Simulation summary

Task: estimate the PET-MAD result for the (001) surface of ZrTiGe in I4/mmm.
Answer: NH$_{3}$ dissociation TS energy from a machine-learning potential on structures it optimized 0.43 eV, E$_{ads}$(NH$_{3}$, molecular) (MLIP energies and geometries) -0.78 eV and NH$_{3}$ dissociation final-state energy E$_{FS}$ (adjacent fragments, ML potential energies and geometries) -0.74 eV

Task: estimate the DFT-r2SCAN result for a (100) slab of Yb$_{2}$Pd$_{2}$Cd in #127.
Answer: specific surface energy 1.08 J/m²

Task: estimate the DFT-r2SCAN result for AcRhGe in #62.
Answer: atomic volume 22.1 A^3/atom

Q: What does r2SCAN+rVV10 give for In2TeO6 in P312?
A: The density ρ is 6.84 g/cm^3, the decomposition energy ΔE$_{d}$ (compound minus competing phases) is 89 meV per atom and the E$_{coh}$ per atom is 4.33 eV/atom.